Calculated properties

According to HISS, a near-interface As vacancy at Al2O3 on As-terminated GaAs(001) (3.6 Å into the GaAs from interface 1, the upper As-terminated (001) face of GaAs against Al2O3, at a site bonded to 4 Ga) (remark: one site in one model; shallow levels aren't counted; includes a wider rearrangement of the stack; the defect moves or rebonds away from this site) has a stable charge with the Fermi level at the VBM of GaAs of 3 e and a stable charge with the Fermi level at the CBM of GaAs of -3 e.